compound, method, remark, N-Si distance in the transition state (breaking bond) [Å], magnitude of the transition state's imaginary frequency (rigid slab) [cm-1], net Bader charge on the adsorbate in the transition state [e], zero-point correction to the forward barrier [eV]
dissociation of adsorbed SiClN(CH₃)₂ into adsorbed N(CH₃)₂ and SiCl on Si-terminated hexagonal MoSi₂(101̄1), rev-vdW-DF2, the surface itself rearranges, 2.76, 6, -0.72, -0.03